DFT results

At the PET-OMat-S (machine-learned potential) level, tetragonal CaZn3Ge in P4mm shows a lowest zone-center optical phonon frequency (negative if imaginary) of 64.40 1/cm.
At the GGA-PBEsol level, tetragonal ZnSiN2 in I-42d shows a lowest zone-center optical phonon frequency (negative if imaginary) of 178.8 1/cm, an orientation-averaged phonon thermal conductivity at room temperature of 51.30 W/m-K, a κ_ph(300 K) perpendicular to the c axis of 50.22 W/m-K, a lattice thermal conductivity in the c direction at room temperature of 53.48 W/m-K and a mean phonon thermal conductivity κ_ph at room temperature, excluding phonon-isotope scattering of 53.91 W/m-K.
At the optPBE-vdW level, α-V2O5 in Pmmn shows a lowest zone-center optical phonon frequency (negative if imaginary) of 57.72 1/cm.
According to r²SCAN, tetragonal CuAgCoBr4 in I-4 (+1.5% uniaxial strain parallel to [110]) has a lowest zone-center optical phonon frequency (negative if imaginary) of 34.99 1/cm.